DFT results

Calculations on tetragonal Nb₈Ru (space group I4/mmm) with r2SCAN (remark: metallic, and in good metals electrons carry most of the heat) yield a Pugh ratio (K/G) of 4.00, a longitudinal sound velocity v_L of 5.35 km s⁻¹, a transverse acoustic velocity of 2.32 km s⁻¹, a mean acoustic wave velocity of 2.62 km s⁻¹, a characteristic Debye temperature Θ of 301 K and a glass limit of κ_lat of 0.83 W/(m·K).
Calculations on tetragonal Ni₁₅Al₄Sn (space group P4/mmm) with r2SCAN (remark: metallic, and in good metals electrons carry most of the heat) yield a Pugh ratio (K/G) of 2.06, a longitudinal sound velocity v_L of 6.34 km s⁻¹, a transverse acoustic velocity of 3.44 km s⁻¹, a mean acoustic wave velocity of 3.84 km s⁻¹, a characteristic Debye temperature Θ of 509 K and a glass limit of κ_lat of 1.5 W/(m·K).
Calculations on Ge-III with r2SCAN yield a Pugh ratio (K/G) of 1.15, a longitudinal sound velocity v_L of 4.86 km s⁻¹, a transverse acoustic velocity of 3.08 km s⁻¹, a mean acoustic wave velocity of 3.39 km s⁻¹, a characteristic Debye temperature Θ of 366 K and a glass limit of κ_lat of 0.81 W/(m·K). As measured, Ge (Fd-3m) has a longitudinal speed of sound of 5400 m/s and a transverse speed of sound of 3.18 km/s (298 K, quasi-isotropic). As measured, Ge (phase not stated) has a Debye temperature of 374 K (listed as high-temperature value).
With r2SCAN, we obtain for Ta5Rh (space group C2/m) (remark: metallic, and in good metals electrons carry most of the heat) a Pugh ratio (K/G) of 2.56, a longitudinal sound velocity v_L of 4.57 km s⁻¹, a transverse acoustic velocity of 2.32 km s⁻¹, a mean acoustic wave velocity of 2.60 km s⁻¹, a characteristic Debye temperature Θ of 299 K and a glass limit of κ_lat of 0.77 W/(m·K).
With r2SCAN, we obtain for MnNi2Zn2 (space group C2/m) (remark: metallic, and in good metals electrons carry most of the heat) a Pugh ratio (K/G) of 2.76, a longitudinal sound velocity v_L of 5.12 km s⁻¹, a transverse acoustic velocity of 2.53 km s⁻¹, a mean acoustic wave velocity of 2.84 km s⁻¹, a characteristic Debye temperature Θ of 368 K and a glass limit of κ_lat of 1.1 W/(m·K).
With r2SCAN, we obtain for cubic SrLaPd₄ (space group F4̄3m) (remark: metallic, and in good metals electrons carry most of the heat) a Pugh ratio (K/G) of 3.29, a longitudinal sound velocity v_L of 3.99 km s⁻¹, a transverse acoustic velocity of 1.85 km s⁻¹, a mean acoustic wave velocity of 2.09 km s⁻¹, a characteristic Debye temperature Θ of 229 K and a glass limit of κ_lat of 0.58 W/(m·K).
Calculations on LaNiGeSi2 (space group I4mm) with r2SCAN (remark: metallic, and in good metals electrons carry most of the heat) yield a Pugh ratio (K/G) of 1.67, a longitudinal sound velocity v_L of 5.60 km s⁻¹, a transverse acoustic velocity of 3.23 km s⁻¹, a mean acoustic wave velocity of 3.58 km s⁻¹, a characteristic Debye temperature Θ of 410 K and a glass limit of κ_lat of 0.99 W/(m·K).
With r2SCAN, we obtain for monoclinic CuP₂ (space group P2₁/c) a Pugh ratio (K/G) of 1.69, a longitudinal sound velocity v_L of 6.39 km s⁻¹, a transverse acoustic velocity of 3.68 km s⁻¹, a mean acoustic wave velocity of 4.08 km s⁻¹, a characteristic Debye temperature Θ of 482 K and a glass limit of κ_lat of 1.2 W/(m·K).
Calculations on monoclinic Ba₂Mn(HPO₄)₂(H₂PO₄)₂ (space group P2₁/c) with r²SCAN+U yield a Pugh ratio (K/G) of 2.25, a longitudinal sound velocity v_L of 5.19 km s⁻¹, a transverse acoustic velocity of 2.74 km s⁻¹, a mean acoustic wave velocity of 3.07 km s⁻¹, a characteristic Debye temperature Θ of 406 K and a glass limit of κ_lat of 1.2 W/(m·K).
With r²SCAN+rVV10, we obtain for BaBi2O4 (space group C2/m) a Pugh ratio (K/G) of 1.56, a longitudinal sound velocity v_L of 2.64 km s⁻¹, a transverse acoustic velocity of 1.55 km s⁻¹, a mean acoustic wave velocity of 1.72 km s⁻¹, a characteristic Debye temperature Θ of 193 K and a glass limit of κ_lat of 0.45 W/(m·K).
Calculations on rhombohedral Ca₃Sb₂Te₂S₄ (space group R3̄m) with r²SCAN+rVV10 yield a Pugh ratio (K/G) of 1.63, a longitudinal sound velocity v_L of 4.17 km s⁻¹, a transverse acoustic velocity of 2.42 km s⁻¹, a mean acoustic wave velocity of 2.69 km s⁻¹, a characteristic Debye temperature Θ of 269 K and a glass limit of κ_lat of 0.57 W/(m·K).
With r2SCAN, we obtain for HfZr3Rh2 (space group P4mm) (remark: metallic, and in good metals electrons carry most of the heat) a Pugh ratio (K/G) of 2.59, a longitudinal sound velocity v_L of 4.79 km s⁻¹, a transverse acoustic velocity of 2.42 km s⁻¹, a mean acoustic wave velocity of 2.71 km s⁻¹, a characteristic Debye temperature Θ of 302 K and a glass limit of κ_lat of 0.75 W/(m·K).
Calculations on TiRu4Al3 (space group I4/mmm) with r2SCAN (remark: metallic, and in good metals electrons carry most of the heat) yield a Pugh ratio (K/G) of 1.97, a longitudinal sound velocity v_L of 6.78 km s⁻¹, a transverse acoustic velocity of 3.73 km s⁻¹, a mean acoustic wave velocity of 4.16 km s⁻¹, a characteristic Debye temperature Θ of 519 K and a glass limit of κ_lat of 1.4 W/(m·K).
Calculations on hexagonal SrRh₃Zn₂ (space group P6/mmm) with r2SCAN (remark: metallic, and in good metals electrons carry most of the heat) yield a Pugh ratio (K/G) of 2.38, a longitudinal sound velocity v_L of 4.87 km s⁻¹, a transverse acoustic velocity of 2.53 km s⁻¹, a mean acoustic wave velocity of 2.83 km s⁻¹, a characteristic Debye temperature Θ of 325 K and a glass limit of κ_lat of 0.82 W/(m·K).
Calculations on Sr2ZnIn8 (space group P4/mmm) with r2SCAN (remark: metallic, and in good metals electrons carry most of the heat) yield a Pugh ratio (K/G) of 2.16, a longitudinal sound velocity v_L of 3.12 km s⁻¹, a transverse acoustic velocity of 1.67 km s⁻¹, a mean acoustic wave velocity of 1.86 km s⁻¹, a characteristic Debye temperature Θ of 185 K and a glass limit of κ_lat of 0.40 W/(m·K).
With r2SCAN, we obtain for trigonal CoNi₇Cu₄ (space group P3̄m1) (remark: metallic, and in good metals electrons carry most of the heat) a Pugh ratio (K/G) of 2.31, a longitudinal sound velocity v_L of 5.78 km s⁻¹, a transverse acoustic velocity of 3.03 km s⁻¹, a mean acoustic wave velocity of 3.39 km s⁻¹, a characteristic Debye temperature Θ of 456 K and a glass limit of κ_lat of 1.3 W/(m·K).
Calculations on tetragonal YAu₂Ga₂ (space group P4/nmm) with r2SCAN (remark: metallic, and in good metals electrons carry most of the heat) yield a Pugh ratio (K/G) of 4.00, a longitudinal sound velocity v_L of 3.74 km s⁻¹, a transverse acoustic velocity of 1.62 km s⁻¹, a mean acoustic wave velocity of 1.83 km s⁻¹, a characteristic Debye temperature Θ of 202 K and a glass limit of κ_lat of 0.53 W/(m·K).
Calculations on monoclinic Cu₃Au₄Al₂ (space group C2/m) with r2SCAN (remark: metallic, and in good metals electrons carry most of the heat) yield a Pugh ratio (K/G) of 5.14, a longitudinal sound velocity v_L of 3.87 km s⁻¹, a transverse acoustic velocity of 1.52 km s⁻¹, a mean acoustic wave velocity of 1.72 km s⁻¹, a characteristic Debye temperature Θ of 209 K and a glass limit of κ_lat of 0.64 W/(m·K).
With r2SCAN, we obtain for tetragonal La₂ScPt₄Ge₃ (space group P4̄m2) (remark: metallic, and in good metals electrons carry most of the heat) a Pugh ratio (K/G) of 4.98, a longitudinal sound velocity v_L of 3.78 km s⁻¹, a transverse acoustic velocity of 1.50 km s⁻¹, a mean acoustic wave velocity of 1.70 km s⁻¹, a characteristic Debye temperature Θ of 186 K and a glass limit of κ_lat of 0.51 W/(m·K).
Calculations on hexagonal NaSnP (space group P6₃mc) with r²SCAN+rVV10 yield a Pugh ratio (K/G) of 1.56, a longitudinal sound velocity v_L of 4.18 km s⁻¹, a transverse acoustic velocity of 2.46 km s⁻¹, a mean acoustic wave velocity of 2.72 km s⁻¹, a characteristic Debye temperature Θ of 277 K and a glass limit of κ_lat of 0.59 W/(m·K).
Calculations on monoclinic Sc₃Co₂Si₄ (space group C2/m) with r2SCAN (remark: metallic, and in good metals electrons carry most of the heat) yield a Pugh ratio (K/G) of 1.57, a longitudinal sound velocity v_L of 7.47 km s⁻¹, a transverse acoustic velocity of 4.38 km s⁻¹, a mean acoustic wave velocity of 4.86 km s⁻¹, a characteristic Debye temperature Θ of 583 K and a glass limit of κ_lat of 1.5 W/(m·K).
Calculations on tetragonal YZrIn₆ (space group P4/mmm) with r2SCAN (remark: metallic, and in good metals electrons carry most of the heat) yield a Pugh ratio (K/G) of 2.80, a longitudinal sound velocity v_L of 3.66 km s⁻¹, a transverse acoustic velocity of 1.80 km s⁻¹, a mean acoustic wave velocity of 2.02 km s⁻¹, a characteristic Debye temperature Θ of 210 K and a glass limit of κ_lat of 0.49 W/(m·K).
Calculations on Sr2BiAuO6 (space group C2/m) with r2SCAN yield a Pugh ratio (K/G) of 3.07, a longitudinal sound velocity v_L of 4.49 km s⁻¹, a transverse acoustic velocity of 2.14 km s⁻¹, a mean acoustic wave velocity of 2.41 km s⁻¹, a characteristic Debye temperature Θ of 290 K and a glass limit of κ_lat of 0.80 W/(m·K).
With r2SCAN, we obtain for trigonal Ag₅Ge₂O₆ (space group P3̄1m) (remark: metallic, and in good metals electrons carry most of the heat) a Pugh ratio (K/G) of 3.21, a longitudinal sound velocity v_L of 5.26 km s⁻¹, a transverse acoustic velocity of 2.47 km s⁻¹, a mean acoustic wave velocity of 2.78 km s⁻¹, a characteristic Debye temperature Θ of 357 K and a glass limit of κ_lat of 1.1 W/(m·K).
With r2SCAN, we obtain for tetragonal WFe₃Al₂ (space group P4/mmm) (remark: metallic, and in good metals electrons carry most of the heat) a Pugh ratio (K/G) of 1.65, a longitudinal sound velocity v_L of 5.59 km s⁻¹, a transverse acoustic velocity of 3.24 km s⁻¹, a mean acoustic wave velocity of 3.59 km s⁻¹, a characteristic Debye temperature Θ of 457 K and a glass limit of κ_lat of 1.2 W/(m·K).
With r²SCAN+U, we obtain for triclinic TiV₃O₈ (space group P1) a Pugh ratio (K/G) of 2.73, a longitudinal sound velocity v_L of 8.01 km s⁻¹, a transverse acoustic velocity of 3.97 km s⁻¹, a mean acoustic wave velocity of 4.46 km s⁻¹, a characteristic Debye temperature Θ of 587 K and a glass limit of κ_lat of 1.7 W/(m·K).
Calculations on ScV4Si3 (space group Amm2) with r2SCAN (remark: metallic, and in good metals electrons carry most of the heat) yield a Pugh ratio (K/G) of 1.34, a longitudinal sound velocity v_L of 7.42 km s⁻¹, a transverse acoustic velocity of 4.53 km s⁻¹, a mean acoustic wave velocity of 5.01 km s⁻¹, a characteristic Debye temperature Θ of 614 K and a glass limit of κ_lat of 1.6 W/(m·K).
With r2SCAN, we obtain for Hf3Ni2CuZn3 (space group P-62m) (remark: metallic, and in good metals electrons carry most of the heat) a Pugh ratio (K/G) of 2.29, a longitudinal sound velocity v_L of 4.60 km s⁻¹, a transverse acoustic velocity of 2.42 km s⁻¹, a mean acoustic wave velocity of 2.70 km s⁻¹, a characteristic Debye temperature Θ of 325 K and a glass limit of κ_lat of 0.86 W/(m·K).
With r²SCAN+rVV10, we obtain for rhombohedral Y₈Ge₃BiTe₄ (space group R3̄m) (remark: metallic, and in good metals electrons carry most of the heat) a Pugh ratio (K/G) of 1.52, a longitudinal sound velocity v_L of 4.51 km s⁻¹, a transverse acoustic velocity of 2.67 km s⁻¹, a mean acoustic wave velocity of 2.96 km s⁻¹, a characteristic Debye temperature Θ of 289 K and a glass limit of κ_lat of 0.59 W/(m·K).
With r2SCAN, we obtain for HgTl (space group Pm-3m) (remark: metallic, and in good metals electrons carry most of the heat) a Pugh ratio (K/G) of 26.5, a longitudinal sound velocity v_L of 1.65 km s⁻¹, a transverse acoustic velocity of 0.31 km s⁻¹, a mean acoustic wave velocity of 0.36 km s⁻¹, a characteristic Debye temperature Θ of 35 K and a glass limit of κ_lat of 0.14 W/(m·K).
Calculations on Ba4O3F2 (space group C2/m) with r2SCAN yield a Pugh ratio (K/G) of 2.73, a longitudinal sound velocity v_L of 3.95 km s⁻¹, a transverse acoustic velocity of 1.96 km s⁻¹, a mean acoustic wave velocity of 2.20 km s⁻¹, a characteristic Debye temperature Θ of 229 K and a glass limit of κ_lat of 0.53 W/(m·K).
With r²SCAN+rVV10, we obtain for rhombohedral Bi₂GeSe₄ (space group R3m) a Pugh ratio (K/G) of 1.60, a longitudinal sound velocity v_L of 3.02 km s⁻¹, a transverse acoustic velocity of 1.76 km s⁻¹, a mean acoustic wave velocity of 1.96 km s⁻¹, a characteristic Debye temperature Θ of 193 K and a glass limit of κ_lat of 0.40 W/(m·K).